r2SCAN+rVV10 gives initially bare monoclinic HfO2(-111), after replacing 6.9 O per nm² by S (1.31 nm² cell) (remark: a rebuilt layer, which a real surface needn't reach) a mean net atomic charge (Bader) before modification, surface Hf that gains 1 added S neighbours of 2.70 e, a mean net atomic charge (Bader) after modification, surface Hf with 1 added S neighbors of 2.64 e, an average initial length of the Hf–O back bonds left unbroken by the modification, for surface Hf atoms that bond to 1 added S of 2.137 Å and a post-modification average Hf–O back-bond distance (unbroken bonds) at surface Hf sites with 1 added S of 2.114 Å.